DFT results

[r2SCAN+rVV10] Li3Au2I5 [C222]: net magnetic moment μ = 0.0 Bohr magnetons per atom
[r²SCAN] TlSnTeBr [Pmm2]: net magnetic moment μ = 0.0 Bohr magnetons per atom